Computed values

Compound, Space group, Case, experimental value, Method, Remark, Result
SnGe3, R-3, "(10-10) surface, 9.0 Å film", -, r²SCAN+rVV10, doubtful, density of states within about 0.2 eV of the Fermi level 0.277 states/eV per atom
Sr4Mg3Ag intermetallic, P4/mmm, "(110)-oriented surface, 11.4 Å film", -, HISS, doubtful: it includes the strain energy of another functional's geometry, surface energy 0.49 J/m2
lutetium tungsten oxide LuWO4, P2/c, -, -, DFT-HSE06, -, density of states within about 0.4 eV of the Fermi level 0.220 states/eV per atom
molybdenum cobalt silicide MoCo3Si5, P3m1, -, -, MACE-MPA-0 (machine-learned potential), -, lowest optical phonon at the zone centre (negative if imaginary) 88.15 cm⁻¹
YCu2BiO2Se2, P4mm, "Ti substituting for Y, 1 in 4", -, r²SCAN+D3(BJ), -, calculated widest gap near the Fermi level 0.560 eV; calculated gap between filled and empty levels 0.560 eV
wurtzite InN, P63mc, -, "band gap = 0.7 eV (300 K, direct)", DFT-HSE06, -, calculated band gap 0.70 eV
sodium silver thallium sulfide NaAg2Tl3S6, C2/m, -, -, PET-MAD-S 1.6 (machine-learned potential), -, transverse speed of sound in a polycrystal 1.433 km/s; elastic Debye temperature 173.9 K
Ti2Se3, P21/m, "(010) surface, 8.8 Å film", -, HSEsol, -, calculated band gap 0.00 eV